Calculated properties

[DFT (PBEsol)] AlPtPdLi (space group #216): enthalpy of formation = -0.88 eV per atom